DFT results

At the hybrid DFT (HSE06) level, CaCoF4(0 0 1) (I41/a, no. 88) (film thickness 10.9 Å) shows a mean nearest-neighbor separation of 1.996 Å, a z_max − z_min of the slab's atomic positions of 10.18 Å and a minimum nearest-neighbour distance of 1.918 Å. At the hybrid DFT (HSE06) level, GaAl4P4As(0 1 0) (Cm, no. 8) (film thickness 5.8 Å) shows a mean nearest-neighbor separation of 2.345 Å, a z_max − z_min of the slab's atomic positions of 4.444 Å and a minimum nearest-neighbour distance of 2.313 Å.